Density, by material and method

K2H7P3O9 (P-1). Calculations give 2.04 g/cm³ with r2SCAN. Experiment gives 2 g/cm³ (triclinic, single crystal).

γ-Sn3N4. Calculations give 7.167 g/cm³ with PBE, 7.51 g/cm³ with HSE06, 7.42 g/cm³ with r2SCAN, 7.659 g/cm³ with LDA and 7.406 g/cm³ with PBEsol. In the lab it is 7.42 g/cm³ (γ, spinel).

columbite CdNb2O6. Calculations give 5.98 g/cm³ with HSE06, 5.84 g/cm³ with r2SCAN and 5.9 g/cm³ with r2SCAN+rVV10. Experiment gives 5.93 g/cm³ (single crystal, 290 K).

Mg3MnH7 (P63/mmc). Calculations give 2.35 g/cm³ with r2SCAN. In the lab it is 2.3 g/cm³.